Computed values

Crystal	Symmetry	Functional	Volume [Å3/atom]
RhRuZr4	P4/mmm	PET-OMAD-S (machine-learned potential)	18.5
Pb3SnF12	P4/mmm	DFT (PBEsol)	21.9